Calculated properties

Compound, Symmetry, Method, Result
C14H11FN2O3, Cc, r2SCAN + spin-orbit coupling, VB spin splitting 0.00 meV; spin splitting of the conduction band 0.00 meV
LaBa2F7, P21/c, r2SCAN + spin-orbit coupling, VB spin splitting 0.00 meV; valence-band spin-splitting coefficient α 0.00 eV Å; spin splitting of the conduction band 0.00 meV; spin-splitting parameter α of the conduction band 0.00 eV Å